Calculated properties

With SCAN, we obtain for CHCl3 (space group P6_3, No. 173) (at 3 GPa) an electron effective mass m* of 1.43 m0. Calculations on PtSrBr6 (space group R-3m, No. 166) with HSE06+D3 (remark: doubtful) yield an electron effective mass m* of 0.30 m0. Calculations on PdS2Br6 (space group P-1, No. 2) (on the lattice of PdSe2Br6) with HSEsol yield an electron effective mass m* of 1.60 m0. With DFT (LDA), we obtain for CN6O (space group Pnma, No. 62) (+0.75% biaxial strain in the (001) plane) (remark: doubtful: the differences between the cells may be largely numerical noise or rounding) an electron effective mass m* of 3.17 m0. With GLLB-SC, we obtain for Ga2TeSe4 (space group I4/m, No. 87) (+2% uniaxial strain along [001], other dimensions held) an electron effective mass m* of 0.27 m0. With r²SCAN+D3(BJ), we obtain for Ti4S6TeSe (space group P1, No. 1) (remark: doubtful) an electron effective mass m* of 2.35 m0. Calculations on MgHgCdS3 (space group P3m1) with DFT-PBEsol yield an electron effective mass m* of 0.11 m0. With DFT-r2SCAN, we obtain for CaLa2PbO6 (space group R-3) an electron effective mass m* of 0.71 m0. Calculations on C4H9NO4Se (space group Pc) (at 2 GPa) with HISS (remark: doubtful) yield an electron effective mass m* of 1.74 m0. With DFT-r2SCAN, we obtain for Zn2HgSnS4 (space group I-42m, No. 121) (-3% biaxial strain in the (001) plane, other dimensions held) (remark: doubtful) an electron effective mass m* of 0.51 m0. Calculations on ZrSrN2 (space group I-42d, No. 122) (at 4.5 GPa) with r²SCAN-L yield an electron effective mass m* of 0.68 m0. Calculations on Ga2SiGeO6 (space group P31m, No. 157) with DFT-PBEsol yield an electron effective mass m* of 0.31 m0. Calculations on C10H15N3O8 (space group P1, No. 1) with rev-vdW-DF2 (remark: doubtful) yield an electron effective mass m* of 4.23 m0. With vdW-DF-cx, we obtain for In2Te2ClBr (space group Cm, No. 8) an electron effective mass m* of 0.38 m0. With DFT-r2SCAN, we obtain for NaTaF6 (space group P42/mcm) (remark: doubtful) an electron effective mass m* of 6.37 m0. Calculations on PbSrSSe (space group R3m, No. 160) with DFT-r2SCAN yield an electron effective mass m* of 0.26 m0. With HSE06+D3, we obtain for C8H12N4 (space group P-1, No. 2) (+2.4% uniaxial strain along [001]) an electron effective mass m* of 3.34 m0. With vdW-DF2, we obtain for TiSiC2 (space group P-4m2, No. 115) an electron effective mass m* of 0.54 m0. Calculations on C5H13N3O3 (space group P-1, No. 2) (+1% biaxial strain in the (001) plane) with r²SCAN+rVV10 (remark: doubtful) yield an electron effective mass m* of 6.51 m0. With DFT-HSE06, we obtain for SbPbF7 (space group P-1, No. 2) (at 1 GPa) an electron effective mass m* of 1.02 m0. Calculations on Hf2TiSiO8 (space group P2/m) (at 9 GPa) with MS-B86bl (remark: doubtful) yield an electron effective mass m* of 1.27 m0. Calculations on MgCdSe2 (space group Amm2) with DFT-PBEsol yield an electron effective mass m* of 0.16 m0. Calculations on CdBa2O3 (space group I4/mmm, No. 139) with MS2 yield an electron effective mass m* of 0.39 m0. With DFT-PBEsol, we obtain for Zn2CdMgS4 (space group R3m, No. 160) (-0.75% biaxial strain in the (0001) plane) an electron effective mass m* of 0.17 m0. With TASK, we obtain for As4S2TeSeCl4 (space group Cm, No. 8) an electron effective mass m* of 0.50 m0. Calculations on Sb4S2TeSeCl4 (space group Cm, No. 8) with TASK yield an electron effective mass m* of 0.57 m0. With DFT-r2SCAN, we obtain for IrSr2O4 (space group P4/mmm, No. 123) (remark: doubtful) an electron effective mass m* of 6.28 m0. With GAM, we obtain for Al2In4P3As3 (space group P3m1, No. 156) an electron effective mass m* of 0.06 m0. Calculations on C26H34N4 (space group P-1, No. 2) (at 2 GPa) with HSE06+D3 yield an electron effective mass m* of 1.82 m0. Calculations on Sn3MgO4 (space group I4mm, No. 107) (+3.6% shear strain between [110] and [001]) with DFT (LDA) yield an electron effective mass m* of 0.47 m0. With DFT-HSE06, we obtain for Mg3TeSe2 (space group Immm, No. 71) (-1% biaxial strain in the (010) plane) an electron effective mass m* of 0.26 m0. With DFT-PBEsol, we obtain for PbTl2Br4 (space group C2/m, No. 12) (-3.6% uniaxial strain along [100]) an electron effective mass m* of 0.25 m0.